DFT results

Within r2SCAN meta-GGA, Co4CuAg5Al4 in P-1 (remark: doubtful: the cell and its end members may not have kept one structure) is found to have an energy of mixing from Co2Ag3Al2 and Co2Cu3Al2 in the C2/m structure of 36.81 meV/atom.